DFT results

Q: What does GGA-PBE give for Fe6SnGe2Si3 (No. 156) (uniaxial strain ε = +3.6% along [0001])?
A: The magnetic moment is 0.6 μB per atom.

Q: What does PBE+U give for InFeO3 (No. 221) (with the lattice vectors of LaFeO3)?
A: The magnetic moment is 0.9 μB per atom.

Task: estimate the PBE+U result for Ba3SrMn2O6 (Cc).
Answer: magnetic moment 0.0 μB per atom

Q: What does GGA-PBEsol give for SrMn2BiO6 (No. 107) (in the ferromagnetic phase)?
A: The magnetic moment is 0.7 μB per atom.

Task: estimate the GGA-PBEsol result for HfCrNbN3 (No. 44) (under 16 GPa pressure).
Answer: magnetic moment 0.3 μB per atom

Task: estimate the r²SCAN result for EuCo2Al9 (No. 191) (uniaxial strain ε = +4.5% along [1-100]).
Answer: magnetic moment 0.6 μB per atom

Q: What does LDA give for TiVO4 (No. 119)?
A: The magnetic moment is 0.2 μB per atom.

Q: What does GGA-PBE give for MnFe3Ni4 (No. 139) (uniaxial strain ε = +1% along [001])?
A: The magnetic moment is 1.7 μB per atom.